Computed values

[r2SCAN] Ni3In2Ga in P6/mmm: resistivity at 300 K of a square wire 8 nm wide in r2SCAN = 7.9 μΩ cm
[r2SCAN] trigonal Hf6O in No. 163: resistivity at 300 K of a square wire 8 nm wide in r2SCAN = 76.6 μΩ cm
[r2SCAN] Sc3ZnAl7Ge in Pmmm: resistivity at 300 K of a square wire 8 nm wide in r2SCAN = 26.6 μΩ cm
[r2SCAN] Ti4Ag9C3 in P-3m1: resistivity at 300 K of a square wire 8 nm wide in r2SCAN = 16.4 μΩ cm, phonon-limited resistivity at 77 K by Ziman's formula in r2SCAN = 1.36 μΩ cm, Drude lifetime of the electrons at 300 K in r2SCAN = 23.9 fs, rise of the phonon-limited resistivity with temperature at 300 K in r2SCAN = 0.399 % per K, ratio of the highest to the lowest resistivity by direction = 3.99, phonon-limited resistivity at 300 K along the best direction = 6.87 μΩ cm
[r2SCAN] Ca3Rh in C2/m: resistivity at 300 K of a square wire 8 nm wide in r2SCAN = 38.8 μΩ cm
[r2SCAN] trigonal Ti2TaC3 in No. 164: resistivity at 300 K of a square wire 8 nm wide in r2SCAN = 32.0 μΩ cm
[r2SCAN] Sc2NS in P63/mmc: resistivity at 300 K of a square wire 8 nm wide in r2SCAN = 27.5 μΩ cm
[r2SCAN] rhombohedral ScTi3Mo2C6 in No. 166: resistivity at 300 K of a square wire 8 nm wide in r2SCAN = 107.9 μΩ cm
[r2SCAN] ScCuAl4 in I4/mmm: resistivity at 300 K of a square wire 8 nm wide in r2SCAN = 22.6 μΩ cm
[r2SCAN] monoclinic ScHfB4 in No. 12: resistivity at 300 K of a square wire 8 nm wide in r2SCAN = 21.8 μΩ cm
[r2SCAN] cubic LuScIr2 in No. 225: resistivity at 300 K of a square wire 8 nm wide in r2SCAN = 20.5 μΩ cm
[r2SCAN] tetragonal SrPt2AuB in No. 99: resistivity at 300 K of a square wire 8 nm wide in r2SCAN = 41.1 μΩ cm
[r2SCAN] ScIn2S4 in Imma: resistivity at 300 K of a square wire 8 nm wide in r2SCAN = 180.0 μΩ cm
[r2SCAN] tetragonal Y2Cu3Al5 in No. 99: resistivity at 300 K of a square wire 8 nm wide in r2SCAN = 26.1 μΩ cm
[r2SCAN] Sc3As2Te in P-3m1: resistivity at 300 K of a square wire 8 nm wide in r2SCAN = 37.1 μΩ cm
[r2SCAN] tetragonal La5InS4 in No. 87: resistivity at 300 K of a square wire 8 nm wide in r2SCAN = 54.6 μΩ cm